formula & symmetry & system & method & result & measured \\
\hline
AlInLi₂SSe₃ & P1 & - & DFT (PBEsol) & mean electronic relative permittivity 5.424; long-wavelength refractive index (mean over directions) 2.329 & - \\
BrClP₂Sr₄ & P2/m & - & DFT (PBEsol) & static dielectric constant 13.6 & - \\
CaMoO₄ & P2₁/c & - & hybrid DFT (HSE06) & density 1.669 g/cm³; mean distance to the nearest neighbour 1.830 Å; lattice constant a 6.509 Å; lattice constant b 11.09 Å; lattice constant c 12.79 Å; β of the conventional cell 120.4 ° & CaMoO4 (powellite, I41/a): density 4.246 g/cm³ (single crystal) \\
BiCoTe & Pmn2₁ & - & DFT (r2SCAN) & lowest optical phonon at the zone centre (negative if imaginary) 82.83 cm⁻¹ & - \\
Ca₂SnTe₃ & Immm & +1% uniaxial strain along [010] & DFT (PBEsol) & volume 31.7 Å³ per atom & - \\
C₄HfMo₂Nb & Pmm2 & - & rev-vdW-DF2 & density of states within about 0.2 eV of the Fermi level 0.448 states/eV per atom & - \\
CdN₂Si & I4̄2d & - & vdW-DF3-opt1 & formation energy -0.73 eV per atom & - \\
RbMgSbI6 & P312 & - & hybrid DFT (HSE06) & calculated band gap 3.18 eV & - \\